First-principles data

formula & symmetry & system & functional & result \\
\hline
Cd$_3$S$_2$Te(11$\bar{2}$0) & P$\bar{3}$m1 & 4.0 Å film & PBE & surface energy 0.08 J/m² \\
TaNO(110) & C2/m & 3.7 Å film & PBEsol & ⟨d$_{NN}$⟩ 1.907 Å; slab thickness d between the centres of the outermost atoms 2.960 Å; minimum atomic pair distance r$_{min}$ 1.858 Å \\
Sn$_2$Si$_5$ & R3m & Sb incorporated on the Sn sublattice (SbSn) (site 1 of 4), 1 in 12 & LDA & substitutional energy 0.58 eV \\
Rb$_2$HfI$_6$ & Fm$\bar{3}$m & - & PBE & volume per atom 45.9 Å3/atom \\